Q: What does r²SCAN+rVV10 give for C₆H₄CuN₂O₁₀ in C2/c?
A: The O–H nearest-neighbor distance is 0.97 angstrom, the O–N nearest-neighbor distance is 1.23 angstrom, the C–O nearest-neighbor distance is 1.24 angstrom, the nearest-neighbour spacing d(C–C) is 1.40 angstrom and the Cu–O nearest-neighbor distance is 1.97 angstrom.